Relaxed structures from a DFT study of these cases:
- a Ga vacancy with added H near the interface of Si3N4 on the polar faces of Al0.25Ga0.75N
- a Ga vacancy near the interface of Si3N4 on the polar faces of Al0.25Ga0.75N

They can include metastable forms and reference structures, such as a clean host or a free molecule. Learned potentials proposed many of the starting structures, and made any amorphous part.

A periodic cell (Al20Ga54H22N146Si50, charge +1, net moment 3 μB), relaxed in r2SCAN:
292
Lattice="11.4786 0 0 -0.4415 11.4701 0 -0.3003 -0.2072 23.7841" pbc="T T T"
H 7.245 10.33 0.008
N 10.196 1.203 0.462
N 0.041 6.631 0.533
N 9.173 4.408 0.673
N 6.986 1.983 0.77
N 3.83 2.717 0.831
N 0.748 3.523 0.832
N 6.087 5.027 0.763
N 2.126 8.9 0.82
N 10.559 9.682 0.8
N 4.301 11.084 0.771
N 1.636 0.42 0.934
N 8.298 7.369 0.904
N 5.237 8.043 0.89
N 3.095 5.802 0.961
N 7.461 10.427 0.99
Ga 8.737 2.499 1.237
Al 0.398 1.68 1.345
Ga 10.132 7.86 1.315
Al 9.244 10.968 1.294
Ga 6.534 0.283 1.421
Ga 3.361 0.894 1.434
Ga 5.688 3.189 1.397
Ga 10.947 4.871 1.395
Ga 7.835 5.571 1.439
Al 4.776 6.274 1.444
Ga 1.778 7.061 1.366
Al 0.836 10.187 1.393
Ga 2.569 4.08 1.458
Ga 6.982 8.635 1.522
Ga 3.901 9.334 1.484
N 8.786 2.516 3.242
N 9.223 10.938 3.21
N 0.357 1.756 3.255
N 10.962 4.842 3.302
N 10.1 7.839 3.272
N 0.861 10.076 3.301
N 6.522 0.209 3.363
N 3.488 0.955 3.376
N 5.66 3.319 3.353
N 2.575 4.058 3.398
N 7.821 5.543 3.357
N 4.818 6.327 3.36
N 1.74 7.109 3.35
N 6.94 8.612 3.427
N 3.896 9.322 3.406
Ga 1.681 0.446 3.907
Ga 10.095 1.241 3.925
Ga 6.997 2.012 3.93
Ga 9.199 4.285 3.947
Al 3.041 5.828 3.926
Ga 10.543 9.649 3.901
Ga 3.903 2.751 3.985
Ga 0.8 3.516 3.961
Al 6.085 5.054 3.968
Ga -0.033 6.606 3.971
Ga 8.323 7.342 3.953
Al 5.213 8.081 4.004
Al 2.137 8.856 3.979
Ga 7.45 10.431 3.95
Ga 4.342 11.143 4.029
N 2.999 5.841 5.847
N 1.69 0.461 5.873
N 10.1 1.228 5.872
N 6.989 1.955 5.902
N 3.894 2.748 5.927
N 0.776 3.543 5.915
N 9.252 4.3 5.897
N 6.103 5.041 5.854
N -0.02 6.553 5.913
N 8.319 7.358 5.881
N 5.185 8.127 5.885
N 2.164 8.844 5.875
N 10.534 9.647 5.853
N 7.415 10.449 5.896
N 4.365 11.127 5.982
Al 6.55 0.206 6.526
Ga 0.383 1.734 6.546
Ga 8.768 2.494 6.508
Ga 5.67 3.256 6.528
Ga 2.569 4.05 6.517
Al 10.984 4.807 6.514
Ga 7.873 5.561 6.489
Ga 4.774 6.32 6.513
Al 1.72 7.096 6.481
Ga 10.107 7.869 6.488
Ga 6.974 8.643 6.49
Al 3.885 9.363 6.518
Ga 0.819 10.137 6.519
Ga 9.214 10.905 6.514
Ga 3.446 0.959 6.557
N 6.529 0.21 8.436
N 11.002 4.787 8.415
N 7.815 5.546 8.428
N 1.734 7.092 8.379
N 10.055 7.731 8.367
N 6.934 8.623 8.441
N 3.924 9.323 8.414
N 1.029 10.239 8.434
N 9.096 11.019 8.413
N 3.424 1.009 8.526
N 0.422 1.708 8.525
N 8.765 2.506 8.454
N 5.633 3.281 8.491
N 2.616 4.008 8.484
N 4.825 6.313 8.478
Ga 9.203 4.321 9.014
Al 6.105 5.03 9.042
Ga -0.031 6.618 9.015
Ga 8.305 7.367 8.999
Al 5.222 8.087 9.025
Ga 10.108 1.226 9.109
Ga 6.989 1.992 9.078
Al 3.904 2.76 9.093
Ga 0.845 3.521 9.12
Ga 3.023 5.814 9.085
Ga 2.147 8.843 9.118
Ga 7.43 10.39 9.087
Ga 4.303 11.132 9.057
Al 1.71 0.474 9.173
N 9.198 4.328 10.944
N 6.133 5.013 10.943
N -0.013 6.67 10.945
N 8.353 7.404 10.916
N 5.218 8.092 10.919
N 3.91 2.778 11.004
N 2.965 5.852 11.05
N 4.266 11.054 11.007
N 1.695 0.473 11.098
N 10.077 1.314 11.053
N 7.043 1.986 11.059
N 0.824 3.51 11.131
N 2.175 8.824 11.094
N 7.446 10.42 11.055
Ga 10.968 4.881 11.512
Ga 6.468 0.173 11.582
Al 8.787 2.595 11.567
Ga 5.683 3.239 11.614
Ga 7.868 5.632 11.57
Ga 4.79 6.28 11.551
Ga 10.097 7.896 11.584
Ga 6.991 8.608 11.568
Al 3.937 9.272 11.604
Ga 3.492 0.981 11.701
Al 0.355 1.722 11.659
Al 1.669 7.09 11.682
Ga 2.608 4.062 11.757
Ga 9.096 11.101 11.81
N 10.561 9.818 11.928
Ga 1.02 10.173 11.928
H 10.478 9.585 12.929
H 0.239 1.546 13.239
H 3.734 1.141 13.286
N 6.103 0.019 13.42
N 8.93 2.942 13.382
N 10.793 5.18 13.446
N 8.047 5.748 13.497
N 4.994 6.111 13.46
N 9.976 7.736 13.506
N 6.98 8.269 13.452
N 1.398 7.146 13.564
N 4.065 8.687 13.561
N 5.581 3.147 13.737
N 2.974 4.265 13.683
N 9.008 0.026 13.829
H 6.56 3.389 13.936
H -0.029 4.497 13.85
Si 9.14 4.557 13.929
N 1.631 9.838 13.855
Si 8.38 7.385 14.02
Si 5.488 7.626 14.05
H 4.262 9.623 13.954
Si -0.213 6.806 14.131
Si 4.598 4.655 14.233
H 0.455 2.66 14.304
Si 2.399 8.337 14.337
Si 5.613 1.348 14.44
H 9.315 11.003 14.369
Si 6.952 11.198 14.499
Si 8.827 1.736 14.579
N 0.549 3.4 15.016
Si 0.921 10.607 15.131
N 7.248 1.399 15.163
Si 2.148 3.934 15.158
N 1.53 0.814 15.374
N 10.685 10.645 15.525
N 9.198 4.322 15.601
N 3.346 2.778 15.725
N 8.46 7.851 15.72
N 4.655 0.489 15.764
N 10.095 1.843 15.771
N 5.688 7.658 15.76
N 6.582 10.181 15.791
N -0.382 6.784 15.88
Si 10.61 3.464 16.039
N 4.729 4.846 15.958
N 2.812 8.039 16.025
Si -0.104 0.809 16.132
Si 3.027 1.186 16.131
H 9.023 5.112 16.207
N 1.954 5.278 16.262
Si 7.035 8.592 16.302
Si 9.803 7.582 16.755
Si 4.379 7.939 16.761
N 1.289 10.03 16.768
Si 5.269 10.878 16.783
H 6.432 2.072 16.928
Si 4.561 3.364 16.857
Si 0.493 5.76 17.025
Si 3.453 5.414 17.066
Si -0.367 10.2 17.155
N 4.242 9.59 17.384
N 11.076 4.214 17.476
Si 2.51 9.168 17.468
N 5.702 2.37 17.584
H 6.816 6.045 17.693
N 2.595 1.369 17.779
N 10.297 8.918 17.793
N -0.144 0.32 17.856
N 6.853 0.129 18.033
N 3.494 4.011 18.05
N 9.402 6.434 17.95
N 4.069 6.711 17.965
N 7.08 8.772 18.012
H 1.982 0.653 18.144
H 8.746 2.143 18.503
N 0.607 6.753 18.454
Si 7.929 5.993 18.654
Si 7.371 10.365 18.738
Si 2.671 2.738 18.799
Si 10.062 3.889 18.917
Si 5.918 1.279 19.021
N 9.644 2.209 18.976
N 8.357 4.43 19.201
Si 10.567 6.516 19.238
N 2.114 8.849 19.197
Si 10.361 0.688 19.277
N 8.979 10.675 19.357
Si 10.11 9.3 19.499
Si 6.504 8.131 19.58
Si 4.282 6.287 19.691
N 4.98 -0.059 19.81
N 1.3 3.033 19.822
Si 1.608 7.272 19.806
N 10.934 4.98 19.939
N 3.82 2.306 19.971
N 5.426 4.905 20.015
N 2.57 5.862 20.131
N 7.499 6.865 20.105
N 4.897 7.93 20.136
N 6.402 2.481 20.235
N 9.901 7.777 20.177
N 6.641 9.761 20.176
Si 7.114 4.047 20.299
N 2.142 0.327 20.351
N -0.026 9.893 20.449
Si 1.719 10.07 20.434
Si 1.13 4.658 20.475
Si 3.774 0.745 20.648
Si 4.897 3.374 20.615
Si 4.783 9.743 20.663
Si 1.125 1.598 20.907
N 10.987 0.939 20.993
H -0.387 10.706 20.965
Si 8.695 7.379 21.328
N 0.708 7.372 21.419
H 0.169 8.238 21.378
N 3.137 9.887 21.53
Si 7.262 10.102 21.775
N 8.365 0.292 22.006
N 7.347 4.326 22.035
N 0.782 4.834 22.188
N 9.548 6.032 22.213
N 8.208 8.754 22.176
H 7.561 0.837 22.342
N 4.071 0.949 22.326
N 4.502 3.655 22.267
N 5.53 10.155 22.262
Si 9.804 1.261 22.371
N 1.666 2.298 22.392
N 10.109 3.042 22.37
H 5.47 6.143 22.39
Si -0.163 6.245 22.502
Si 8.958 4.408 22.687
Si 5.765 4.754 22.797
Si 4.049 10.836 22.81
Si 3.421 2.416 22.896
Si 0.367 3.352 22.893
H 1.903 8.672 23.583
H 10.202 9.449 23.559
H 7.938 7.315 23.678
H 4.965 7.894 23.653

A periodic cell (Al20Ga54H22N146Si50, charge +4), relaxed in r2SCAN:
292
Lattice="11.4786 0 0 -0.4415 11.4701 0 -0.3003 -0.2072 23.7841" pbc="T T T"
H 7.239 10.317 0.018
N 10.19 1.2 0.475
N 0.033 6.625 0.544
N 9.172 4.401 0.688
N 6.987 1.98 0.803
N 3.827 2.715 0.841
N 0.74 3.519 0.847
N 6.08 5.023 0.772
N 2.122 8.889 0.823
N 10.555 9.674 0.808
N 4.297 11.081 0.779
N 8.292 7.356 0.916
N 5.23 8.033 0.898
N 1.63 0.421 0.97
N 3.087 5.795 0.98
N 7.454 10.416 1.002
Ga 8.743 2.49 1.222
Al 0.389 1.681 1.345
Ga 10.128 7.845 1.295
Al 9.237 10.965 1.276
Ga 6.525 0.274 1.407
Ga 3.364 0.895 1.423
Ga 5.679 3.187 1.385
Ga 10.945 4.869 1.396
Ga 7.825 5.555 1.433
Al 4.757 6.261 1.438
Ga 1.778 7.045 1.356
Al 0.838 10.178 1.376
Ga 2.564 4.082 1.453
Ga 6.972 8.621 1.509
Ga 3.896 9.326 1.47
N 9.218 10.922 3.218
N 0.343 1.743 3.28
N 8.788 2.494 3.262
N 10.957 4.834 3.327
N 10.089 7.826 3.281
N 0.867 10.068 3.301
N 6.52 0.194 3.37
N 3.491 0.945 3.382
N 5.655 3.305 3.359
N 2.563 4.037 3.413
N 7.818 5.522 3.369
N 4.816 6.313 3.371
N 1.72 7.101 3.377
N 6.934 8.595 3.434
N 3.893 9.31 3.407
Ga 10.555 9.638 3.837
Ga 1.685 0.441 3.87
Ga 10.088 1.219 3.92
Ga 6.992 2.001 3.9
Ga 9.196 4.262 3.932
Al 3.03 5.813 3.889
Ga 8.31 7.321 3.919
Ga 7.439 10.414 3.91
Ga 3.898 2.742 3.968
Ga 0.795 3.504 3.954
Al 6.075 5.038 3.951
Ga -0.043 6.599 3.962
Al 5.201 8.06 3.98
Al 2.139 8.843 3.961
Ga 4.337 11.129 4.006
N 2.976 5.828 5.844
N 10.576 9.638 5.815
N 1.702 0.457 5.873
N 10.093 1.163 5.931
N 6.992 1.935 5.902
N 3.893 2.74 5.93
N 0.757 3.524 5.936
N 9.248 4.26 5.911
N 6.094 5.02 5.852
N 8.306 7.331 5.89
N 5.175 8.102 5.877
N 2.174 8.838 5.876
N 7.412 10.419 5.898
N -0.063 6.567 5.976
N 4.372 11.115 5.984
Ga 7.862 5.514 6.438
Ga 10.067 7.895 6.374
Ga 6.946 8.614 6.434
Ga 9.209 10.822 6.408
Al 6.551 0.194 6.488
Ga 3.462 0.955 6.527
Ga 0.388 1.71 6.527
Ga 8.761 2.455 6.494
Ga 5.669 3.234 6.501
Ga 2.561 4.034 6.493
Al 10.968 4.788 6.501
Ga 4.755 6.291 6.478
Al 1.717 7.095 6.456
Al 3.897 9.352 6.487
Ga 0.866 10.14 6.467
N 6.573 0.186 8.426
N 10.979 4.82 8.419
N 7.832 5.5 8.402
N 1.72 7.114 8.373
N 9.969 8.23 8.404
N 6.908 8.591 8.418
N 3.949 9.316 8.398
N 3.453 1 8.524
N 0.413 1.654 8.542
N 8.799 2.401 8.472
N 5.651 3.251 8.482
N 2.599 3.986 8.479
N 4.814 6.279 8.461
N 1.018 10.219 8.457
N 9.308 10.478 8.462
H 0.125 9.943 8.867
Ga 9.211 4.263 9.007
Al 6.088 4.994 9.028
Ga -0.003 6.61 8.998
Ga 8.156 7.283 8.975
Al 5.189 8.044 8.999
N 9.906 9.407 9.033
Ga 4.312 11.12 9.04
Ga 10.134 1.152 9.13
Ga 6.99 1.976 9.085
Al 3.913 2.753 9.08
Ga 0.843 3.503 9.121
Ga 3.015 5.787 9.076
Ga 2.216 8.847 9.099
Ga 7.316 10.327 9.1
Al 1.766 0.466 9.152
N 9.205 4.323 10.934
N 6.12 4.981 10.931
N 0.002 6.639 10.908
N 8.316 7.351 10.861
N 5.237 8.054 10.889
N 3.906 2.772 10.989
N 2.954 5.841 11.028
N 4.245 11.034 11.002
N 1.663 0.411 11.092
N 10.057 1.244 11.071
N 7.047 1.968 11.068
N 0.82 3.453 11.133
N 2.222 8.809 11.087
N 7.399 10.394 11.056
Ga 10.992 4.809 11.536
Ga 6.385 0.198 11.626
Al 8.766 2.629 11.582
Ga 7.82 5.575 11.597
Ga 4.777 6.251 11.566
Ga 10.014 7.565 11.603
Ga 6.972 8.564 11.58
Al 4.006 9.231 11.612
Ga 3.5 1.021 11.708
Al 0.354 1.675 11.698
Ga 5.665 3.224 11.655
Al 1.695 7.08 11.695
Ga 2.609 4.059 11.803
Ga 8.749 11.32 11.968
Ga 1.417 10.244 12.054
H 3.567 1.075 13.275
H 0.205 1.441 13.255
N 8.951 2.977 13.381
N 10.82 5.246 13.437
N 5.036 6.118 13.449
N 10.016 7.896 13.419
N 6.988 8.301 13.44
N 6.1 0.092 13.459
N 8.128 5.824 13.475
N 1.411 7.201 13.543
N 4.093 8.7 13.553
N 5.575 3.164 13.729
N 2.958 4.307 13.655
N 9.002 0.045 13.882
H 6.547 3.42 13.942
H 0.009 4.581 13.894
Si 9.178 4.604 13.941
N 1.669 9.867 13.883
Si 8.402 7.473 14.018
H 4.295 9.628 13.966
Si -0.18 6.887 14.13
Si 5.508 7.621 14.066
Si 4.556 4.679 14.233
H 0.455 2.661 14.309
Si 2.441 8.332 14.362
H 9.343 11.023 14.41
Si 5.609 1.411 14.531
Si 8.828 1.822 14.643
Si 6.931 11.247 14.564
N 0.553 3.432 14.976
Si 2.181 3.925 15.13
N 7.261 1.45 15.203
Si 0.914 10.637 15.158
N 1.531 0.837 15.383
N 10.679 10.668 15.525
N 9.213 4.332 15.595
N 3.389 2.761 15.696
N 8.487 7.914 15.696
N 4.66 0.49 15.79
N 10.118 1.87 15.78
N 5.708 7.676 15.763
N 6.575 10.201 15.808
N -0.387 6.831 15.852
Si 10.642 3.488 16.043
N 4.709 4.865 15.95
N 2.83 8.048 16.018
Si -0.094 0.827 16.165
Si 3.027 1.21 16.165
H 9.007 5.092 16.234
N 1.95 5.287 16.233
Si 7.046 8.617 16.32
Si 9.806 7.61 16.768
Si 4.392 7.941 16.779
N 1.283 10.017 16.757
Si 5.26 10.886 16.829
Si 4.543 3.375 16.863
H 6.457 2.128 16.983
Si 0.505 5.778 17.016
Si 3.435 5.421 17.067
Si -0.372 10.209 17.168
N 4.24 9.588 17.395
N -0.39 4.24 17.472
Si 2.51 9.174 17.489
N 5.693 2.397 17.605
H 6.816 6.053 17.691
N 2.58 1.383 17.794
N 10.288 8.934 17.801
N -0.144 0.328 17.865
N 9.398 6.441 17.932
N 6.844 0.142 18.049
N 4.06 6.719 17.966
N 7.088 8.784 18.019
N 3.474 4.026 18.051
H 2.047 0.636 18.216
N 0.606 6.777 18.436
H 8.705 2.168 18.62
Si 7.927 6.001 18.656
Si 2.67 2.753 18.811
Si 7.369 10.382 18.757
Si 10.066 3.902 18.925
Si 5.897 1.297 19.041
N 9.658 2.224 18.969
N 8.361 4.44 19.204
Si 10.569 6.527 19.229
N 2.106 8.861 19.203
Si 10.36 0.699 19.291
N 8.978 10.689 19.364
Si 10.103 9.31 19.518
Si 6.502 8.135 19.591
Si 4.277 6.287 19.699
N 4.973 -0.063 19.819
N 1.304 3.04 19.84
Si 1.603 7.28 19.81
N 10.941 4.997 19.935
N 3.837 2.303 19.963
N 5.424 4.912 20.026
N 2.562 5.871 20.132
N 7.499 6.869 20.106
N 4.893 7.935 20.135
N 9.894 7.779 20.172
N 6.64 9.763 20.185
N 6.411 2.488 20.251
Si 7.112 4.061 20.306
N 2.138 0.331 20.363
Si 1.133 4.667 20.484
N -0.032 9.899 20.463
Si 1.714 10.076 20.452
Si 4.899 3.379 20.625
Si 3.77 0.748 20.657
Si 4.778 9.74 20.672
Si 1.124 1.603 20.919
N 10.985 0.943 21.002
H -0.391 10.714 20.979
Si 8.693 7.381 21.332
N 0.7 7.377 21.42
H 0.158 8.241 21.382
N 3.131 9.884 21.542
Si 7.26 10.102 21.784
N 8.362 0.292 22.012
N 7.343 4.337 22.046
N 0.777 4.835 22.195
N 9.545 6.035 22.223
N 8.209 8.754 22.188
H 7.55 0.849 22.304
N 4.067 0.951 22.336
N 4.496 3.658 22.275
N 5.528 10.153 22.274
Si 9.799 1.265 22.366
N 1.66 2.296 22.41
N 10.103 3.043 22.381
H 5.459 6.155 22.407
Si -0.167 6.244 22.498
Si 8.954 4.41 22.69
Si 5.756 4.762 22.797
Si 4.045 10.835 22.811
Si 3.416 2.42 22.901
Si 0.363 3.354 22.901
H 1.902 8.651 23.585
H 10.194 9.439 23.567
H 7.931 7.296 23.687
H 4.955 7.877 23.66

A periodic cell (Al20Ga54H22N146Si50, charge +3, net moment 1 μB), relaxed in r2SCAN:
292
Lattice="11.4786 0 0 -0.4415 11.4701 0 -0.3003 -0.2072 23.7841" pbc="T T T"
H 7.303 10.302 0.034
N 10.196 1.189 0.488
N 0.038 6.62 0.549
N 9.174 4.393 0.689
N 6.995 1.966 0.81
N 3.833 2.705 0.839
N 0.749 3.509 0.845
N 6.091 5.016 0.774
N 2.124 8.887 0.845
N 10.56 9.667 0.837
N 4.307 11.073 0.78
N 8.304 7.356 0.936
N 5.248 8.031 0.914
N 1.634 0.404 0.985
N 3.1 5.789 0.973
N 7.475 10.41 1.025
Ga 8.751 2.477 1.234
Ga 10.14 7.841 1.323
Al 9.253 10.958 1.32
Ga 6.537 0.259 1.42
Ga 3.367 0.884 1.426
Al 0.397 1.669 1.354
Ga 5.686 3.177 1.387
Ga 10.95 4.857 1.392
Ga 7.834 5.552 1.44
Al 4.769 6.257 1.442
Ga 1.789 7.035 1.355
Al 0.837 10.17 1.415
Ga 2.574 4.075 1.45
Ga 6.988 8.622 1.543
Ga 3.905 9.321 1.478
N 0.342 1.73 3.287
N 8.795 2.477 3.271
N 10.962 4.816 3.318
N 10.101 7.816 3.314
N 0.851 10.049 3.346
N 9.233 10.904 3.264
N 6.533 0.177 3.386
N 3.494 0.933 3.384
N 5.659 3.296 3.357
N 2.571 4.027 3.408
N 7.826 5.518 3.377
N 4.827 6.308 3.373
N 1.734 7.088 3.373
N 3.9 9.3 3.413
N 6.952 8.594 3.47
Ga 1.685 0.431 3.886
Ga 6.995 1.992 3.912
Ga 9.201 4.249 3.936
Al 3.044 5.8 3.892
Ga 8.324 7.31 3.946
Ga 10.545 9.617 3.928
Ga 10.094 1.206 3.961
Ga 3.902 2.73 3.973
Ga 0.804 3.488 3.953
Al 6.08 5.028 3.956
Ga -0.025 6.573 3.953
Al 5.211 8.055 3.996
Al 2.147 8.829 3.971
Ga 7.46 10.416 3.972
Ga 4.342 11.121 4.017
N 6.094 5.01 5.85
N 2.995 5.811 5.839
N 1.691 0.435 5.88
N 6.984 1.933 5.903
N 3.889 2.724 5.929
N 0.77 3.497 5.923
N 9.248 4.252 5.904
N -0.021 6.504 5.949
N 8.321 7.316 5.928
N 5.19 8.1 5.888
N 2.182 8.817 5.879
N 10.092 1.15 5.959
N 10.545 9.575 5.964
N 7.44 10.431 5.965
N 4.367 11.106 5.985
Ga 10.107 7.774 6.433
Al 6.538 0.199 6.513
Ga 3.449 0.943 6.542
Ga 8.751 2.452 6.508
Ga 5.66 3.228 6.514
Ga 2.563 4.021 6.5
Al 10.976 4.739 6.498
Ga 7.856 5.493 6.458
Ga 4.767 6.286 6.487
Al 1.739 7.07 6.454
Ga 6.959 8.621 6.468
Al 3.902 9.345 6.5
Ga 0.876 10.116 6.488
Ga 0.386 1.697 6.553
Ga 9.227 10.836 6.585
N 6.504 0.22 8.428
N 10.979 4.738 8.405
N 7.801 5.499 8.404
N 1.723 7.094 8.361
N 6.934 8.612 8.428
N 3.938 9.316 8.404
N 3.401 0.994 8.528
N 0.395 1.661 8.549
N 8.745 2.46 8.464
N 5.615 3.262 8.485
N 2.593 3.989 8.478
N 4.814 6.291 8.46
N 0.982 10.187 8.456
H 0.067 9.836 8.746
N 9.209 10.83 8.716
Ga 9.182 4.281 9.021
Al 6.072 4.998 9.045
Ga 0.03 6.487 8.981
Ga 8.182 7.28 8.977
Al 5.199 8.055 9.006
Ga 6.956 1.996 9.101
Al 3.887 2.747 9.09
Ga 0.85 3.477 9.145
Ga 3.026 5.781 9.084
Ga 2.2 8.833 9.105
Ga 7.267 10.391 9.124
Ga 4.272 11.132 9.06
Al 1.712 0.445 9.166
Ga 10.087 1.274 9.178
N 9.847 9.791 9.423
N 9.95 9.796 10.684
N 9.179 4.346 10.936
N 6.112 5.003 10.939
N -0.03 6.681 10.875
N 8.318 7.378 10.853
N 5.211 8.064 10.887
N 3.881 2.785 10.994
N 2.943 5.854 11.026
N 4.194 11.057 11.012
N 1.62 0.43 11.098
N 10.026 1.356 11.097
N 7.011 1.998 11.072
N 0.799 3.497 11.143
N 2.203 8.819 11.083
N 7.276 10.438 11.055
Ga 10.948 4.874 11.528
Ga 10.061 7.872 11.493
Ga 6.358 0.223 11.628
Al 8.739 2.644 11.6
Ga 7.834 5.624 11.588
Ga 4.766 6.266 11.568
Ga 6.953 8.595 11.555
Al 3.985 9.25 11.611
Ga 3.46 1.036 11.719
Al 0.314 1.72 11.708
Ga 5.645 3.247 11.656
Al 1.669 7.092 11.674
Ga 2.587 4.077 11.807
Ga 8.884 11.191 11.783
Ga 1.376 10.253 12.039
H 3.511 1.098 13.283
H 0.226 1.479 13.269
N 8.924 3.004 13.392
N 10.799 5.265 13.431
N 10.014 7.922 13.384
N 6.983 8.316 13.422
N 6.055 0.082 13.455
N 8.108 5.843 13.475
N 5.023 6.125 13.451
N 1.399 7.205 13.526
N 4.085 8.705 13.547
N 5.569 3.166 13.738
N 2.955 4.312 13.657
N 8.998 0.031 13.783
H 6.546 3.42 13.937
H -0.007 4.606 13.875
Si 9.154 4.625 13.945
N 1.658 9.871 13.872
Si 8.417 7.494 13.98
H 4.286 9.636 13.955
Si -0.211 6.912 14.093
Si 5.51 7.629 14.053
Si 4.554 4.684 14.232
H 0.447 2.682 14.293
Si 2.431 8.333 14.344
H 9.313 11.004 14.318
Si 5.622 1.405 14.527
Si 6.935 11.226 14.502
Si 8.838 1.785 14.585
N 0.547 3.442 14.974
Si 2.173 3.931 15.126
N 7.277 1.425 15.17
Si 0.914 10.642 15.151
N 1.531 0.841 15.383
N 10.682 10.668 15.523
N 9.211 4.364 15.601
N 3.379 2.77 15.702
N 8.491 7.926 15.676
N 4.662 0.503 15.795
N 10.11 1.87 15.752
N -0.388 6.845 15.835
N 5.711 7.678 15.753
N 6.581 10.205 15.784
Si 10.627 3.493 16.025
N 4.708 4.869 15.952
N 2.829 8.053 16.008
Si -0.102 0.83 16.147
Si 3.025 1.216 16.162
H 9.048 5.138 16.234
N 1.949 5.291 16.234
Si 7.051 8.624 16.298
Si 9.806 7.622 16.747
Si 4.394 7.943 16.763
N 1.29 10.028 16.756
Si 5.269 10.888 16.805
Si 4.541 3.379 16.858
H 6.455 2.13 16.969
Si 0.498 5.788 16.996
Si 3.433 5.424 17.064
Si -0.368 10.217 17.16
N 4.248 9.591 17.385
N 11.083 4.241 17.461
Si 2.517 9.177 17.476
N 5.698 2.403 17.599
H 6.812 6.058 17.683
N 2.585 1.384 17.797
N 10.294 8.94 17.795
N -0.147 0.336 17.857
N 9.397 6.454 17.92
N 6.852 0.143 18.038
N 4.059 6.724 17.959
N 7.093 8.789 18.004
N 3.479 4.031 18.056
H 2.043 0.64 18.21
N 0.603 6.778 18.428
H 8.723 2.166 18.571
Si 7.928 6.006 18.642
Si 7.375 10.382 18.745
Si 2.669 2.757 18.808
Si 10.067 3.905 18.91
Si 5.91 1.297 19.028
N 9.655 2.226 18.972
N 8.36 4.445 19.194
Si 10.566 6.531 19.216
N 2.111 8.861 19.196
Si 10.362 0.702 19.283
N 8.981 10.691 19.363
Si 10.108 9.312 19.507
Si 6.505 8.138 19.574
Si 4.277 6.292 19.689
N 4.98 -0.055 19.814
N 1.298 3.041 19.836
Si 1.602 7.281 19.798
N 10.937 5.001 19.928
N 3.824 2.312 19.976
N 5.424 4.916 20.027
N 2.561 5.874 20.128
N 7.5 6.872 20.096
N 4.897 7.938 20.127
N 6.41 2.491 20.243
N 9.895 7.781 20.168
N 6.645 9.764 20.177
Si 7.114 4.064 20.297
N 2.143 0.33 20.363
Si 1.718 10.075 20.445
Si 1.128 4.668 20.477
N -0.027 9.899 20.456
Si 4.9 3.381 20.622
Si 3.775 0.751 20.654
Si 4.783 9.742 20.664
Si 1.128 1.603 20.914
N 10.988 0.943 21
H -0.387 10.712 20.974
Si 8.693 7.379 21.326
N 0.7 7.376 21.419
H 0.157 8.24 21.38
N 3.138 9.883 21.537
Si 7.261 10.097 21.779
N 8.367 0.285 22.019
N 7.348 4.333 22.041
N 0.774 4.832 22.192
N 9.545 6.033 22.223
N 8.207 8.748 22.19
H 7.558 0.838 22.327
N 4.074 0.946 22.335
N 4.506 3.653 22.277
N 5.534 10.149 22.27
Si 9.805 1.257 22.368
N 1.667 2.293 22.406
N 10.107 3.035 22.387
H 5.466 6.151 22.413
Si -0.167 6.243 22.496
Si 8.957 4.405 22.69
Si 5.764 4.757 22.798
Si 4.052 10.829 22.808
Si 3.423 2.415 22.898
Si 0.369 3.349 22.899
H 1.892 8.668 23.605
H 10.202 9.439 23.596
H 7.946 7.307 23.707
H 4.988 7.884 23.677
